Computed values

Crystal	Symmetry	System	Functional	Remark	Formation energy [eV]
Cr<sub>3</sub>Ca<sub>2</sub>O<sub>8</sub>	C2/m	neutral vacant calcium site (Va<sub>Ca</sub>), 26-atom cell, from the pure elements	r2SCAN+rVV10	doubtful: it includes the strain energy of another functional's geometry	8.08
Sn<sub>6</sub>InCu<sub>3</sub>Au<sub>2</sub>	P-3m1	neutral copper antisite on the tin site (Cu<sub>Sn</sub>) (site 1 of 3), 36-atom cell, from the pure elements	DFT (r2SCAN)	-	0.19
GaIn<sub>2</sub>Sb<sub>3</sub>	P2<sub>1</sub>	neutral interstitial oxygen (O<sub>i</sub>), 24-atom cell, from the pure elements	MACE-MPA-0 (machine-learned potential)	-	-1.29
ZrTiAu6	C2/m	neutral Ti-on-Au antisite (next to 8 Au, 2 Ti and 2 Zr), 32-atom cell, from the pure elements	r2SCAN+SOC	doubtful: it includes the strain energy of another functional's geometry	0.01